First-principles data

Formula  System  Theory  Remark  Shortest Ga–O bond length [angstrom]  Longest Ga–O bond length [angstrom]  Bond length between surface Ga and adsorbate O [angstrom]
bare amorphous InGaZnO4  surface Ga atom (bonded to 4 O, and to O of the adsorbate; 2.2 Å below the adsorbate-free surface's top heavy atom) beside intact adsorbed MoO2Cl2, coverage 0.86 per nm²  r²SCAN+rVV10  one small patch, and a learned potential made the glass; partly dissociated, with a bond stretched by over 18%; at best metastable, as a reacted form is lower  1.81  1.94  2.21